- LuSc3S4F4 in I4mm: DFT-PBEsol (remark: doubtful) static dielectric constant 21.0
- MgBeZn2S4 in P3m1: DFT-r2SCAN static dielectric constant 8.0
- NaLiSeO4 in I-4: DFT-PBEsol static dielectric constant 4.8
- Cs3RbNa4Se2Te2 in I4mm: DFT-r2SCAN static dielectric constant 8.3